* α-cristobalite SiO2(101) with 4.9 single silanols per nm², N atom (in C6H19AlN3; bonded to 2 C and Al) of reacted Al(NMe2)3 (turned into C6H19AlN3 (with H from the slab, on O)), coverage 0.61 per nm²: r2SCAN+rVV10 (remark: other products may be lower) shortest N–C bond 1.44 Å, largest bond length d(N–C) 1.45 Å, N-Al bond distance 1.79 Å, z − z(top heavy atom of the adsorbate-free surface) 2.7 Å
* NH2- and NH-covered beta-phase Si3N4(0001) (6.0 and 6.0 per nm², respectively), Cl atom (in ClHSi; bonded to Si; accepting 2 H bonds from N) of the adsorbed product of the step N-H* + N-SiHCl2* → (N)2SiHCl* + HCl (earlier: SiHCl3 binds at N-H and loses Cl as HCl), areal coverage of 0.67 per square nanometer: HSE06 ΔSCF on r2SCAN+rVV10 geometries (remark: its lab check passed, but had no case like this; the product may have lower forms) Cl 2p3/2 core-electron binding energy (CEBE) from the adsorbate-free substrate's vacuum level on a scale anchored to one measured line 203.44 eV
* gaseous Cu(C2H4), name: (ethylene)copper: r2SCAN-D4//ωB97X-D3(BJ) (remark: not checked against measurements) VIE 6.68 eV, adiabatic ionization potential 6.08 eV, EA_v 0.50 eV, EA_ad (anion is a loosely bound fragment complex) 0.91 eV, E(neutral) − E(anion) at the optimised anion geometry (weakly bound fragments) 1.34 eV
* one Ir atom on free-standing monolayer GaS with one S vacancy in the upper face: RPBE on r2SCAN+rVV10 geometries (remark: not checked against measurements; a trap on the path costs more to leave; from below, a trap on the path costs more to leave; the highest hop lies on one face, not in the crossing) Eb(top→bottom) through the sheet, referenced to the landing site 3.47 eV, out-of-plane diffusion barrier across the sheet from the bottom side, from the landing site 0.16 eV
* Mo5Si3 in I4/mcm, jump of one host Mo atom into a neighboring Mo vacancy, 2.45 Å jump with fractional vector 0, 0, -0.5, from the 4b Mo site to an equivalent one: DFT-PBEsol (remark: not checked against measurements) forward hop barrier 2.04 eV
* SO2 adsorbed on Si(100)-(2×1), with one H on each dimer atom, coverage 0.85 per nm², intact: HSE06-D3//r2SCAN+rVV10 (remark: not checked against measurements; at best metastable, as a reacted form is lower in r2SCAN+rVV10) E_ads (negative for stable adsorption) -0.29 eV
* amorphous Ga-Zn-O with Ga:Zn = 1:2, Zn atom (bonded to 4 O; 2.44 Å from the defect) at interstitial H (charge -1; as a hydroxyl; nearest metals Ga at 2.3 Å, Zn at 2.3 Å, Zn at 2.4 Å, Zn at 2.6 Å and Zn at 2.7 Å): LAK on r2SCAN geometries (remark: such values missed their lab check; a learned potential made the glass; metals trap two of the electrons, and in HSE06 such forms are almost never as stable as charge +1; includes a lasting rearrangement of the glass; the sign means little, as η is near 1) C_Q(⁶⁷Zn) -27.3 MHz
* polar orthorhombic (Pca21) HfO2 with Al on 12.5% of the cation sites and compensating vacancies on 3.12% of the O sites, with the dopants clustered on neighbouring sites, stress-free, Hf28Al4O62 cell, uniform polarization reversal through the tetragonal structure: r2SCAN+rVV10 (remark: this method missed its lab check; the tetragonal structure is distorted; real films switch at far lower fields) Ec,int from the path's maximum slope, forward direction 30.9 MV/cm, intrinsic switching field from the maximum slope of the energy path, backward 23.6 MV/cm
* fcc Rh Σ11 (113)[1-10] symmetric tilt GB with Ta at the boundary, taking the place of rhodium atoms, 8.35 solute atoms per square nanometre: DFT-r2SCAN (remark: the solute's site lies off the boundary plane) shortest tantalum-rhodium distance 2.54 Å, shortest Ta-Ta contact 2.69 Å, Ta solute Bader net charge 1.27 e, increase in normal expansion over the pure, solute-free grain boundary 0.15 Å
* reaction Ru(acac)2(CO)2(g) + 2 O3(g) → Ru(s) + 12 CO(g) + 7 H2(g), acac: acetylacetonate: rev-vdW-DF2 (remark: this method missed its lab check, putting depositions too far uphill) electronic energy change of the reaction, ΔE 1.43 eV, reaction free energy ΔG(T = 200 °C, pi = 1 bar for each gas) -11.66 eV, reaction free energy ΔG(T = 300 °C, pi = 1 bar for each gas) -13.95 eV, reaction free energy ΔG(T = 400 °C, pi = 1 bar for each gas) -16.25 eV
* TaN(001)–amorphous HfO2–TaN(001) junction with O added at an areal density of 4.8 nm⁻², model's only Hf atom bonded to five O and one N in the amorphous HfO2 in a stack: PBEsol on r2SCAN geometries (remark: atoms' shifts narrowly missed their lab check; one small model of the interface; the stack has a lower, rebuilt form; the shift's zero is unsure by a few tenths of an eV; the frozen core made Hf's shifts 21% too large in test molecules) initial-state Hf 4f binding-energy shift (relative to the mean line 3 to 5.5 Å from the metal in the amorphous HfO2) 0.19 eV
* gaseous BCl3(NH3), name: amminetrichloroboron: ωB97M-V//ωB97X-D3(BJ) (remark: not checked against measurements; the ion is at best metastable) E(neutral) − E(anion) at the optimised anion geometry (weakly bound fragments) 1.88 eV
* low-density a-InGaZnO4 (ρ = 5.53 g/cm³), O atom (bonded to 2 In, 1 Ga and 1 Zn; to 1 In, 1 Ga and 1 Zn without the defect; 3.95 Å from the defect) at an O vacancy holding one H (charge -1; as H on metal; the missing O was bonded to 1 Ga and 2 Zn; nearest metals Ga at 1.8 Å, Zn at 2.1 Å, Zn at 2.6 Å, In at 2.9 Å and Ga at 3.1 Å): DFT-r2SCAN (remark: not checked against measurements; a learned potential made the glass; the structure isn't a minimum in HSE06; it may ionize in a larger cell; metals trap two of the electrons, and in HSE06 such forms are almost never as stable as charge +1; includes a lasting rearrangement of the glass; without the cell's charged background, about 0.2 eV higher per unit of positive charge; with the core hole its sign may differ) initial-state chemical shift of the O 1s binding energy from its mean in the defect-free film -0.42 eV, O 1s BE shift (initial state only, same atom, defective minus pristine) 0.12 eV
* intermediate formed during F⁻-induced B–O scission of the B2O3 model cluster B(OH)2-OB(OH)2 in water, 3 further explicit waters, etchant at 1 mol/L, associative path; at this point: adduct: ωB97M-V/SMD//B3LYP-D4 B-O Wiberg bond order (bond to the leaving group) 0.70, central B atomic charge (IAO) 0.95 e, IAO charge on the leaving O -0.77 e, new-bond B–F Wiberg index 0.69
* bare a-HfO2, reaction HfCl4 → HfCl3* + Cl*, 1.19 nm² of surface per supercell: ωB97M-V//r2SCAN+rVV10 (remark: not checked against measurements; one patch of a glass that a learned potential made; other bonds change too) reaction energy from the separated reactants to the adsorbed products -4.16 eV
* Sc on the Hf sublattice at the 180° domain boundary on (100) in polar orthorhombic Hf0.5Zr0.5O2 (Pca2_1, No. 29), with the tetragonal pattern reversed and the polar layers in register, cations ordered in planes that alternate along c, charge -1, defect at (0, 0, 0) of the non-polar parent's cell, one defect per 51 Å² of wall, wall moving with oxygen crossing the cation plane: LDA on r2SCAN+rVV10 geometries (remark: not checked against measurements) energy barrier for moving the defect-free domain wall over the same wall area 0.138 eV
* one Ar atom on free-standing graphene with a 21.8° tilt boundary of pentagons and heptagons: HSE06-D3(BJ) on r2SCAN+rVV10 geometries (remark: r2SCAN+rVV10 missed its lab check on the few such cases measured) adsorption energy at the physisorption minimum (negative for binding) -0.103 eV
* CH3NCH* dissociation to CH2NCH* and H* on NiSi(010) with mixed Ni/Si termination (indexed with b < a < c): RPBE//rev-vdW-DF2 (remark: not checked against measurements) energy of reaction with all species adsorbed separately 0.33 eV
* a-InGaZnO (In:Ga:Zn = 1:3:2), In atom (bonded to 6 O; 3.13 Å from the defect) at interstitial H (charge +1; as a hydroxyl; nearest metals Ga at 2.4 Å, Zn at 2.6 Å, In at 2.6 Å, Ga at 2.7 Å and Zn at 2.9 Å): HSE06 on r2SCAN geometries (remark: such values missed their lab check, which had only other elements; a learned potential made the glass) C_Q(¹¹⁵In) -141 MHz
* hexagonal SiC (4H, P6₃mc) containing 3.8×10²⁰ P atoms/cm³ in place of 0.781% of the Si atoms, neutral dopant in a periodic supercell, quasi-cubic site with 4 C neighbors, undoped r2SCAN lattice parameters, 3m site symmetry, without SOC: LAK on r2SCAN geometries (remark: the same calculation in HSE06 missed its lab check; another form is close in energy, and other methods may prefer it) conductivity effective mass along c (pristine host, rigid-band model, same electron density) 0.460 m₀, optical effective mass for E ⊥ c (pure host, rigid bands, equal electron count) 0.405 m₀
* Mn at the Σ11 (332)[1-10] symmetric tilt grain boundary in fcc Cu, substituting for Cu 0.7 Å from the boundary plane, one solute atom per 1.20 nm²: DFT-r2SCAN (remark: this method missed its lab check) E_seg relative to a substitutional site in bulk Cu (negative if bound) -0.07 eV
* gallium arsenide (GaAs) in F-43m, ordered alloy with silicon at a site fraction x = 1/8 on the gallium sublattice, electrically neutral F-43m cell of Ga7SiAs8, tensile test along [111], fully relaxed apart from the imposed strain: DFT-r2SCAN true tensile stress σ at ε = 1% 0.72 GPa, true tensile stress σ at ε = 2.5% 2.14 GPa, true tensile stress σ at ε = 5% 4.58 GPa, true tensile stress σ at ε = 7.5% 6.95 GPa, true tensile stress σ at ε = 10% 8.95 GPa, true tensile stress σ at ε = 12.5% 10.5 GPa
* Si0.5Ge0.5(100)-(2×1), with one H on each dimer atom versus amorphous SiO2 with 4.1 OH per nm², initial uptake of SiH4 with no inhibitor, at 10 Pa precursor: transition-state theory on ωB97M-V//r2SCAN+rVV10 (no better than guessing on published processes) (remark: r2SCAN+rVV10 missed its lab check on sticking probabilities; first steps on ideal surfaces, not a film's selectivity; one patch of a glass that a learned potential made; the slab has a lower form; this approach missed its lab check on selectivity) log10 of the uptake rate on H-terminated SiGe over that on SiO2 (400 °C) -2.8, log10 of the uptake rate on H-terminated SiGe over that on SiO2 (500 °C) -2.3, log10 of the uptake rate on H-terminated SiGe over that on SiO2 (600 °C) -2.6
* Ti-site Fe dopant at a head-to-tail 90° domain wall on the (101) plane of tetragonal PbTiO3, charge state -1, defect at fractional coordinates (0.5, 0.5, 0.5) of the nonpolar parent cell, one defect per 89 Å² of domain wall: r2SCAN+rVV10 (remark: not checked against measurements; the periodic cell distorts the wall's potential step; uncorrected for its images' field, which can attract the wall) binding energy between defect and domain wall, Eb > 0 for attraction 0.044 eV, absolute difference in defect energy between the two domains 0.001 eV